First-principles data

- CdHgSi₂P₄ (space group I-4, no. 82): r2SCAN harmonic mean of the directional hole effective masses 0.280 m₀
- C₁₈H₁₆N₂O₄ (space group P-1, no. 2): r2SCAN+D3(BJ) (remark: doubtful) harmonic mean of the directional hole effective masses 4.288 m₀
- ordered Mg₀.₅Zn₀.₅O (space group I-42d, no. 122), (001) in-plane biaxial strain of -0.75%: LDA (remark: doubtful) harmonic mean of the directional hole effective masses 0.901 m₀
- K₂H₂Te (space group C2/c, no. 15): sX-LDA (remark: doubtful) harmonic mean of the directional hole effective masses 4.654 m₀
- C26H12F6P2S4 (space group P-1): rev-vdW-DF2 harmonic mean of the directional hole effective masses 3.104 m₀
- WMo₃S₆Se₂ (space group Imm2, no. 44), external pressure of 0.5 GPa: rev-vdW-DF2 harmonic mean of the directional hole effective masses 0.789 m₀
- Mg2ZnO3 (space group I4/mmm), +0.5% biaxial strain in the (100) plane: PBEsol (remark: doubtful) harmonic mean of the directional hole effective masses 0.837 m₀
- Al₃Sc₂In₂N₇ (space group I4/mmm, no. 139), (001) in-plane biaxial strain of -0.75%: PBEsol harmonic mean of the directional hole effective masses 0.514 m₀, E_strain 1.496 meV per atom, average in-plane stress (tensile positive) -2.917 GPa
- orthorhombic potassium niobium oxide, external pressure of 2.5 GPa: PBEsol (remark: doubtful) harmonic mean of the directional hole effective masses 1.452 m₀
- ordered ZnS₀.₂₅Te₀.₇₅ (space group R3m, no. 160): PBEsol harmonic mean of the directional hole effective masses 0.190 m₀
- C5H5ClIAs (space group P21/m), at 1 GPa: HSE06+D3(BJ) (remark: doubtful) harmonic mean of the directional hole effective masses 2.188 m₀
- K2AgAuSe2 (space group C2/m): EV93 harmonic mean of the directional hole effective masses 0.964 m₀
- Cs₂NaCoC₆N₆ (space group Fm-3m, no. 225), +3.6% (001) biaxial strain, out-of-plane dimension fixed: PBEsol (remark: doubtful) harmonic mean of the directional hole effective masses 4.940 m₀
- ilmenite-type zinc tin trioxide (space group R-3, no. 148), +0.5% [0001] uniaxial strain: LDA harmonic mean of the directional hole effective masses 2.046 m₀
- ZnSiCl₆ (space group R-3, no. 148): LDA (remark: doubtful) harmonic mean of the directional hole effective masses 1.903 m₀
- Ga2S3 (space group I41md), -2% uniaxial strain along [001]: PBEsol+D3 harmonic mean of the directional hole effective masses 0.683 m₀